CCSD(T)//ωB97X-D3(BJ) gives the gas-phase dissociation NbI4 → NbI3 + I (remark: not checked against measurements) a bond dissociation energy at 0 K of 2.78 eV.
optB88-vdW//rev-vdW-DF2 predicts that the reaction SiH2OH* → SiHOH* + H* on Mo(321) (remark: the same calculation in rev-vdW-DF2 missed its lab check) has an activation barrier from the adsorbed reactant of 0.09 eV.
LAK on r²SCAN geometries gives a Zn atom (bonded to 4 O; 3.95 Å from the defect) at an O vacancy holding two H (charge 0; as two H on metals; the missing O was bonded to 2 Ga and 2 Zn; nearest metals Zn at 1.8 Å, Ga at 2.0 Å, Ga at 2.1 Å, Zn at 2.3 Å and Ga at 3.3 Å) in amorphous Ga-Zn oxide (Ga:Zn = 5:1) (remark: such values missed their lab check; a learned potential made the glass) a quadrupole coupling C_Q of ⁶⁷Zn of -13.4 MHz.
r²SCAN ΔSCF on r²SCAN+rVV10 geometries gives a Cl atom (bonded to Si, and to Si of the surface) of intact adsorbed Si2Cl6 on pristine p(2×2)-reconstructed Si(100) with buckled dimers (at a coverage of 0.85/nm²) (remark: not checked against measurements; at best metastable, as a reacted form is lower) a core-level Cl 2p3/2 binding-energy shift (relative to Cl bonded to Si in gaseous Si2Cl6) of -1.38 eV, an initial-state part of the Cl 2p3/2 shift (relative to Cl bonded to Si in gaseous Si2Cl6) of 0.93 eV and a final-state (screening) part of the Cl 2p3/2 shift (relative to Cl bonded to Si in gaseous Si2Cl6) of -2.31 eV.
ωB97M-V//ωB97X-D3(BJ) gives the unimolecular decomposition of the isolated CF3OCHF2 cation to CHF2O + CF3⁺ (parent molecule: difluoromethyl trifluoromethyl ether) (remark: not checked against measurements; the ion is at best metastable) a dissociation energy at 0 K of 0.81 eV.
DFT (PBEsol) predicts that monoclinic ZrO2, space group P21/c, doped with barium (3.12% of cation sites) and containing 1.56% compensating oxygen vacancies (on a (111) polar-phase template at +2% epitaxial strain, in its own energetically favored orientation, one Zr31BaO63 quasirandom configuration) (remark: not checked against measurements) has a mean static permittivity (at fixed strain) of 22.3, a static permittivity normal to the film (at fixed strain, with its long axis at about 55° to the film's normal, its twofold axis at about 55° to the film's normal and the normal within its obtuse angle) of 23.3, a mean optical permittivity of 5.44, a lowest principal static permittivity (at fixed strain) of 18.7, a middle principal static permittivity (at fixed strain) of 23.7 and a highest principal static permittivity (at fixed strain) of 24.4.
rev-vdW-DF2 predicts that Al(CH3)I_ads → Al(CH3)_ads + I_ads on aluminum-terminated theta-phase CuAl2(001) (remark: this method puts whole depositions too far uphill) has a reaction energy (each species adsorbed separately) of 0.19 eV.
a collision-limit estimate on PBE0-D3(BJ) gives the gas-phase reaction Fe(guan)3 → Fe(guan)2 + guan (guan: N,N'-diisopropyl-2-dimethylamidoguanidinato) (remark: not checked against measurements; a ground state's spin is unsure) a log10 of an upper bound on the high-pressure rate constant in s⁻¹ (200 °C) of 5.8, a log10 of an upper bound on the high-pressure rate constant in s⁻¹ (300 °C) of 8.7 and a log10 of an upper bound on the high-pressure rate constant in s⁻¹ (400 °C) of 10.7.
ωB97M-V//ωB97X-D3(BJ) predicts that gaseous WBr5 has a ground-state spin multiplicity of 2.
RPBE//rev-vdW-DF2 predicts that Mo(N(CH3)2)3(ad) → Mo(N(CH3)2)2(ad) + N(CH3)2(ad) on Mo3Si(110) (Si-terminated) (remark: this method puts whole depositions too far uphill) has a reaction energy (each species adsorbed separately) of -0.39 eV.
r2SCAN meta-GGA predicts that an In atom (bonded to 5 O; 3.59 Å from the defect) at an O vacancy holding one H (charge +1; as H on metal; the missing O was bonded to 2 In and 1 Zn; nearest metals In at 1.7 Å, In at 2.4 Å, Ga at 3.1 Å, Zn at 3.3 Å and In at 3.6 Å) in amorphous InGaZnO4 of low density (4.75 g/cm³) (remark: such values missed their lab check, which had only other elements; a learned potential made the glass) has a quadrupole coupling C_Q of ¹¹⁵In of 351 MHz and a field-gradient asymmetry η of 0.24.
ωB97M-V//ωB97X-D3(BJ) gives the gas-phase dissociative ionization e⁻ + SnCl3(OtBu) → SnCl3⁺ + OtBu + 2 e⁻ (remark: not checked against measurements) a thermochemical threshold energy at 0 K of 11.86 eV.
HSE06-D3(BJ)//r²SCAN+rVV10 predicts that the reaction N-SiH(NMe2)2* + NH3 → N-SiH(NH2)(NMe2)* + HNMe2 (co-reactant's ligand exchange; following N-H* + SiH(NMe2)3 → N-SiH(NMe2)2* + HNMe2; the grafted Si is bonded to one NH of the surface) on β-Si3N4(0001) with 6.0 surface NH2 and 6.0 surface NH species per square nanometre (periodic surface cell, 1.50 nm²) (remark: not checked against measurements) has an adsorption energy before reaction (negative if bound) of -0.36 eV, a reaction energy (from the separated reactants to the separated products) of 0.14 eV, a reaction energy (from the separated reactants to the separated products, at the best site found) of 0.07 eV, a reaction energy (from the separated reactants to the adsorbed products, before desorption) of -0.21 eV and a desorption energy of the gaseous product of 0.35 eV.
r²SCAN+rVV10 gives the reaction O-H* + RuO4 → O-RuO3(OH)* at a full inhibitor layer of butyltrihydroxysilane (bound by Si(nBu)(OH)3 + H* → SiC4H11O2* + H2O; 2.8 per nm²) on non-crystalline SiO2 with 4.1 surface OH groups per square nanometer (simulation cell cross-section 1.45 nm²) (remark: one patch of a glass that a learned potential made; the slab has a lower form) a reacting H-O distance at the transition state (shorter of two) of 1.08 Å, a reacting H-O distance at the transition state (longer of two) of 1.37 Å and a reacting Ru-O distance at the transition state of 2.22 Å.
ωB97M-V//ωB97X-D3(BJ) predicts that the gas-phase dissociative ionization e⁻ + SiMe(OSiH3) → SiMe⁺ + SiH3O + 2 e⁻ (remark: not checked against measurements) has a thermochemical threshold energy at 0 K of 12.21 eV.
scalar-relativistic LDA gives an isolated neutral P–Zr atom pair (spin-polarized (unrestricted), lowest state found) (remark: unlike r2SCAN's) a net number of unpaired spins (1 Å apart) of 1, a net number of unpaired spins (1.3 Å apart) of 1, a net number of unpaired spins (1.4 Å apart) of 1 and a net number of unpaired spins (1.5 Å apart) of 1.
r2SCAN meta-GGA predicts that the point defect Ni_Si in moly disilicide (space group I4/mmm, #139) (remark: not checked against measurements; it's magnetic in only some functionals) has a formation energy relative to that of Ni's most stable site (extreme Mo-rich limit, where a native defect costs no energy) of 0.00 eV, a formation energy relative to that of Ni's most stable site (extreme Si-rich limit, where a native defect costs no energy) of 4.52 eV and a formation energy relative to that of Ni's most stable site (chemical potentials midway between their two extremes) of 0.09 eV.
r2SCAN meta-GGA predicts that a Zn atom (bonded to 4 O; 3.82 Å from the defect) at an O vacancy holding one H (charge -1; as H on metal; the missing O was bonded to 1 In, 1 Ga and 2 Zn; nearest metals Zn at 1.6 Å, In at 1.6 Å, Zn at 2.1 Å, Zn at 2.4 Å and Ga at 2.9 Å) in amorphous In-Ga-Zn oxide (In:Ga:Zn = 1:1:4) (remark: not checked against measurements; a learned potential made the glass; it may ionize in a larger cell; metals trap two of the electrons, and in HSE06 such forms are almost never as stable as charge +1; without the cell's charged background, about 0.2 eV higher per unit of positive charge; with the core hole its sign may differ) has an initial-state Zn 1s binding-energy shift (relative to its element's mean in the defect-free film) of -0.17 eV and an initial-state Zn 1s binding-energy shift (relative to the same atom without the defect) of 0.02 eV.
transition-state theory on rev-vdW-DF2//r²SCAN+rVV10 predicts that RuO4 adsorbed on a full inhibitor layer of butylamine (bound by BuNH2 → C4H10N* + ½ H2; 5.6 per nm²), less one molecule per cell, on bare TiN(100) (1.78 nm² cell, gas at 10 Pa) (remark: not checked against measurements; the adsorbed precursor has a lower state, perhaps behind a barrier; with estimated vibrations) has a log10 of the equilibrium fractional coverage by the intact molecule, ignoring reactions (250 °C) of 0.0.
HSE06 hybrid DFT predicts that the point defect H_i in α-aluminum(III) oxide (energetically preferred configuration in each charge state) (remark: not checked against measurements) has a relaxation volume (charge -1, Fermi level at the valence band top) of 5.2 Å³, a relaxation volume (charge -1, Fermi level at the conduction band bottom) of -3.0 Å³, a slope of the formation energy with tensile biaxial strain in the (001) plane (charge -1, Fermi level at the valence band top) of -360 meV/% and a slope of the formation energy with tensile strain under uniaxial stress along [100] (charge -1, Fermi level at the valence band top) of -126 meV/%.
PBE0-D3(BJ) predicts that the gas-phase reaction Si(OMe)4 + HF → SiF(OMe)3 + MeOH has a magnitude of the transition state's imaginary frequency of 470 cm-1, a F-H distance in the transition state (breaking bond) of 1.265 Å, a Si-O distance in the transition state (breaking bond) of 1.771 Å, a O-H distance in the transition state (forming bond) of 1.091 Å and a Si-F distance in the transition state (forming bond) of 2.060 Å.
LAK on r²SCAN geometries predicts that a Zn atom (neighbours O at 1.87, 1.96, 1.99 and 2.01 Å; nearest metal Zn at 2.90 Å; 2.32 Å from the defect) at an O vacancy (charge +1; the missing O was bonded to 1 In, 1 Ga and 2 Zn; nearest metals In at 1.6 Å, Zn at 2.3 Å, Zn at 2.5 Å, Ga at 2.7 Å and Zn at 3.5 Å) in amorphous indium gallium zinc oxide with an atomic ratio of In:Ga:Zn = 1:1:2 (remark: not checked against measurements; a learned potential made the glass; the isotropic part lacks core polarization; this form is never the stable one in HSE06) has an isotropic ⁶⁷Zn hyperfine coupling of -9.4 MHz, a principal ⁶⁷Zn hyperfine value (smallest in size) of -8.3 MHz, a principal ⁶⁷Zn hyperfine value (middle in size) of -9.0 MHz and a principal ⁶⁷Zn hyperfine value (largest in size) of -11.0 MHz.
r²SCAN with semicore states predicts that an In atom (bonded to 6 O at 2.03 to 2.32 Å) in a-In2O3 (quenched structure 2, no defects) (remark: such values missed their lab check, which had only other elements; a learned potential made the glass) has a quadrupole coupling C_Q of ¹¹⁵In of -265 MHz.
r2SCAN meta-GGA gives a Hf atom (bonded to 6 O at 1.98 to 2.21 Å; 2.1 Å from the defect's centre; 5.4 Å into the amorphous HfO2 from the electrode's outer plane) at an O vacancy (4.2 Å into the amorphous HfO2 from the electrode's outer plane) in a stack of sandwich of non-crystalline HfO2 between TiN(001) slabs (oxygen content raised by 5.2 atoms per nm²) (remark: one small model of the interface; the stack has a lower, rebuilt form; includes a wider rearrangement of the stack) a Bader charge of Hf (ground state) of 2.71 e and a gain of electrons on the atom with a core hole (in the bands within about 1 eV of the Fermi level) of 0.25.